Calculated properties

CuHg$_{2}$InS$_{4}$ (I$\bar{4}$2m), temperature: 300
functional: HSE06
highest principal lattice thermal conductivity at room temperature from the Peierls–Boltzmann equation with the HSE06 hybrid functional: 2.17 W/mK
isotopically pure mean κ$_{L}$ at room temperature (HSE06, BTE): 1.97 W/mK
relative contribution of four-phonon processes to the scattering of heat-carrying modes at room temperature, from the Boltzmann transport equation with HSE06: 35.2 %
mean free path above which phonons carry half of the heat at room temperature (Boltzmann transport, HSE06): 29.4 nm
a-axis lattice thermal conductivity at room temperature (BTE, HSE06): 2.17 W/mK
HSE06-BTE κ$_{l}$ ∥ b at room temperature: 2.17 W/mK

TlDyTe2 (R-3m), temperature: 300
functional: HSE06
highest principal lattice thermal conductivity at room temperature from the Peierls–Boltzmann equation with the HSE06 hybrid functional: 0.90 W/mK
isotopically pure mean κ$_{L}$ at room temperature (HSE06, BTE): 0.81 W/mK
relative contribution of four-phonon processes to the scattering of heat-carrying modes at room temperature, from the Boltzmann transport equation with HSE06: 22.0 %
mean free path above which phonons carry half of the heat at room temperature (Boltzmann transport, HSE06): 8.9 nm
a-axis lattice thermal conductivity at room temperature (BTE, HSE06): 0.90 W/mK
HSE06-BTE κ$_{l}$ ∥ b at room temperature: 0.90 W/mK

Mg$_{4}$HgS$_{5}$ (R3m)
functional: HSE06
highest principal lattice thermal conductivity at room temperature from the Peierls–Boltzmann equation with the HSE06 hybrid functional: 10.69 W/mK
HSE06 isotope effect P = κ$_{pure}$/κ$_{nat}$ − 1 on the lattice thermal conductivity at room temperature: 4.2 %

PbGa$_{4}$O$_{8}$ (C2/m)
functional: HSE06
highest principal lattice thermal conductivity at room temperature from the Peierls–Boltzmann equation with the HSE06 hybrid functional: 12.62 W/mK

Cu$_{3}$SnP$_{7}$ (P2$_{1}$/m)
functional: HSE06
highest principal lattice thermal conductivity at room temperature from the Peierls–Boltzmann equation with the HSE06 hybrid functional: 3.99 W/mK

Zr3SnO8 (P2), temperature: 300
functional: HSE06
highest principal lattice thermal conductivity at room temperature from the Peierls–Boltzmann equation with the HSE06 hybrid functional: 10.71 W/mK
isotopically pure mean κ$_{L}$ at room temperature (HSE06, BTE): 9.26 W/mK
relative contribution of four-phonon processes to the scattering of heat-carrying modes at room temperature, from the Boltzmann transport equation with HSE06: 3.0 %
mean free path above which phonons carry half of the heat at room temperature (Boltzmann transport, HSE06): 37.4 nm
a-axis lattice thermal conductivity at room temperature (BTE, HSE06): 10.61 W/mK
HSE06-BTE κ$_{l}$ ∥ b at room temperature: 6.86 W/mK

AgMg$_{2}$InSe$_{4}$ (Cm), temperature: 300
functional: HSE06
highest principal lattice thermal conductivity at room temperature from the Peierls–Boltzmann equation with the HSE06 hybrid functional: 2.16 W/mK
isotopically pure mean κ$_{L}$ at room temperature (HSE06, BTE): 1.76 W/mK
relative contribution of four-phonon processes to the scattering of heat-carrying modes at room temperature, from the Boltzmann transport equation with HSE06: 26.2 %
mean free path above which phonons carry half of the heat at room temperature (Boltzmann transport, HSE06): 15.7 nm
a-axis lattice thermal conductivity at room temperature (BTE, HSE06): 1.44 W/mK
HSE06-BTE κ$_{l}$ ∥ b at room temperature: 2.16 W/mK

HgSn(BO3)2 (R-3)
functional: HSE06
highest principal lattice thermal conductivity at room temperature from the Peierls–Boltzmann equation with the HSE06 hybrid functional: 6.89 W/mK

wolframite indium orthoniobate
functional: HSE06
highest principal lattice thermal conductivity at room temperature from the Peierls–Boltzmann equation with the HSE06 hybrid functional: 11.74 W/mK

Sr4PtO6 (R-3c)
functional: HSE06
highest principal lattice thermal conductivity at room temperature from the Peierls–Boltzmann equation with the HSE06 hybrid functional: 3.61 W/mK

orthorhombic calcium titanium trioxide, temperature: 300
functional: HSE06
highest principal lattice thermal conductivity at room temperature from the Peierls–Boltzmann equation with the HSE06 hybrid functional: 3.20 W/mK
isotopically pure mean κ$_{L}$ at room temperature (HSE06, BTE): 3.03 W/mK
relative contribution of four-phonon processes to the scattering of heat-carrying modes at room temperature, from the Boltzmann transport equation with HSE06: 21.2 %
mean free path above which phonons carry half of the heat at room temperature (Boltzmann transport, HSE06): 1.2 nm
a-axis lattice thermal conductivity at room temperature (BTE, HSE06): 3.20 W/mK
HSE06-BTE κ$_{l}$ ∥ b at room temperature: 2.89 W/mK
measured: thermal conductivity = 4.7 W/(m K) (298 K)

In$_{2}$Te$_{2}$S (Imm2)
functional: HSE06
highest principal lattice thermal conductivity at room temperature from the Peierls–Boltzmann equation with the HSE06 hybrid functional: 5.76 W/mK